When CoNi3Si2 (space group P21/m) is calculated with DFT-r2SCAN, the shear elastic modulus is 97 GPa and the modulus of elasticity in tension is 255 GPa. We ran DFT-r2SCAN on YCo10Al2 (space group Immm) and found that its shear elastic modulus is 59 GPa and its modulus of elasticity in tension is 157 GPa.